formula  case  method  remark  thermodynamic threshold (T = 0 K) [eV]
gas-phase dissociative ionization e⁻ + SnCl2(NMe3) → SnCl2 + NMe3⁺ + 2 e⁻  -  ωB97M-V//ωB97X-D3(BJ)  not checked against measurements  8.89
the gas-phase dissociative electron attachment e⁻ + SiH3(dmae) → SiH3 + dmae⁻  dmae: 2-dimethylaminoethoxo  r2SCAN-D4//ωB97X-D3(BJ)  not checked against measurements  2.68